Simulation summary

Within GGA-PBEsol, Vac_S× in cesium lithium sulfate [P6_3, #173] (28-atom host supercell) is found to have a total magnetic moment per cell of 6 μ_B and a maximum spin magnetic moment on a single atom of 0.932 μ_B.
Si_Ga (next to 1 Ga and 3 Se) in Ga2SeS [P-6m2, #187] (1 in every 16 substituted) was studied in PBE+D3(BJ) (remark: doubtful), where its total magnetic moment per cell equals 0.088 μ_B and its maximum spin magnetic moment on a single atom equals 0.007 μ_B.
Vac_Ga× (site 4 of 5) in Ga5AlP6 [Pm, #6] (24-atom host supercell) was studied in GGA-PBEsol (remark: doubtful), where its total magnetic moment per cell equals 0.102 μ_B and its maximum spin magnetic moment on a single atom equals 0.024 μ_B.
Al_Sn (site 1 of 2) in HfSn3O8 [Cmmm, #65] (1 in every 6 substituted) was studied in GGA-PBE (remark: doubtful: the cell isn't fully relaxed), where its total magnetic moment per cell equals 0.003 μ_B and its maximum spin magnetic moment on a single atom equals 0.000 μ_B.
Within BLYP, Cl_S (site 2 of 2) in SnPtS2Se2 [P3m1, #156] (1 in every 8 substituted) (remark: doubtful) is found to have a total magnetic moment per cell of 0.123 μ_B and a maximum spin magnetic moment on a single atom of 0.011 μ_B.
Te_Br in CdI2-type magnesium bromide (1-in-18 doping, with -0.5% equibiaxial strain parallel to (0001)) was studied in PBE+D3(BJ), where its total magnetic moment per cell equals 1 μ_B and its maximum spin magnetic moment on a single atom equals 0.309 μ_B.
Within GGA-PBE, Vac_N× in α-LiSiNO (32-atom host supercell) is found to have a total magnetic moment per cell of 1 μ_B and a maximum spin magnetic moment on a single atom of 0.067 μ_B.
Within GGA-PBE, Sb_Hf in hafnon (hafnium silicate) (1 in every 6 substituted) (remark: doubtful) is found to have a total magnetic moment per cell of 0.097 μ_B and a maximum spin magnetic moment on a single atom of 0.032 μ_B.